Computed values

When the gas-phase reaction Sn(SiCl3)Cl3 → SnCl3 + SiCl3 is calculated with r2SCAN-D4//PBE0-D3(BJ), the bond dissociation enthalpy at 298 K is 225.7 kJ/mol.
When gaseous S2Cl2⁺ (doublet, cation of: disulfur dichloride) is calculated with ωB97X-D3(BJ), the Hirshfeld charge on each Cl atom is 0.17 e, the Hirshfeld charge on each S atom is 0.33 e, the Hirshfeld spin population on each Cl atom is 0.08 and the Hirshfeld spin population on each S atom is 0.42.